Simulation summary

Task: estimate the HSE06 hybrid DFT result for Sr2TiO4 (Pbam).
Answer: calculated minimum direct band gap 4.269 eV

Q: What does LAK give for TiHfSSe3 (P3m1) (pressurized to 1 GPa)?
A: The calculated minimum direct band gap is 0.474 eV.

Task: estimate the HSE06 hybrid DFT result for CaCdZn2S4 (Amm2) (uniaxially strained by -1.5% along [100]).
Answer: calculated minimum direct band gap 2.747 eV

Task: estimate the HSE06 hybrid DFT result for Ga3AlPN3 (Pm) (uniaxially strained by -1.6% along [100]).
Answer: calculated minimum direct band gap 0.831 eV, elastic strain energy 3.102 meV per atom and uniaxial stress (tension positive) -4.725 GPa